compound & space group & theory & remark & net magnetic moment μ [μB/atom] \\
\hline
Ba2NiIrO6 & Fm-3m & PBE & - & 0.50 \\
NbVF6 & P21/c & r²SCAN+rVV10 & - & 0.50 \\
ZrMnSi & P4/nmm & r²SCAN+rVV10 & - & 0.00 \\
Mn2Ni3Ga3 & P63/mcm & r2SCAN & - & 0.00 \\
NaOH·3H2O & Cm & r2SCAN & - & 0.00 \\
Li3Pt2Au7 & P4/mmm & r2SCAN & - & 0.00 \\
Cs5GdO3S & P1 & PBE & - & 0.70 \\
BaPb2Cl6 & P-62m & r²SCAN+rVV10 & - & 0.00 \\
Ga2SnSe3 & P3m1 & r²SCAN+rVV10 & - & 0.00 \\
CdSnF6 & R-3 & HSE06 & - & 0.00 \\
Mg6CdV2O12 & I41/amd & r²SCAN+U & - & 0.00 \\
Pd3Pb2S2 & C222 & r2SCAN & - & 0.00 \\
CuVF5 & C2/c & r²SCAN+U & - & 0.00 \\
HoRu2Ge2 & I4/mmm & PBE & 4f moments left out & 0.00 \\
(HClO)(IClO) & P21 & r²SCAN+D4 & - & 0.00 \\
Ni7In2Si8O26 & P-1 & r²SCAN+U & the magnetic order is undecided & 0.33 \\